Calculated properties

Hf3CN2 (space group Cmmm) by WC => density of states within about 0.4 eV of the Fermi level 0.245 states/eV per atom